Computed values

With r2SCAN meta-GGA, we obtain for the random-alloy phase of Ti2GaC0.5N0.5 (P63/mmc) an E_f of -1.10 eV/atom.

With r²SCAN+rVV10, we obtain for Pd3PtTe8 (C2/m) an E_f of -0.37 eV/atom.

Calculations on the random-alloy phase of Ba2Sn0.722Zr0.278O4 (I4/mmm) with r2SCAN meta-GGA yield an E_f of -2.83 eV/atom.

With r2SCAN meta-GGA, we obtain for Zr3Ta2C5 (R-3m) an E_f of -0.92 eV/atom.

With r²SCAN+rVV10, we obtain for InTaOBr2Cl2 (C2) an E_f of -1.60 eV/atom.

Calculations on a random alloy of Cu2Cd0.6Zn0.4GeTe4 (I-42m) with r²SCAN+rVV10 yield an E_f of -0.20 eV/atom.

Calculations on the random-alloy phase of Ta3.75Nb1.25Si3 (I4/mcm) with r2SCAN meta-GGA yield an E_f of -0.69 eV/atom.

Calculations on the random-alloy phase of Ni0.875Mg0.125WO4 (P2/c) with r²SCAN+U yield an E_f of -2.02 eV/atom.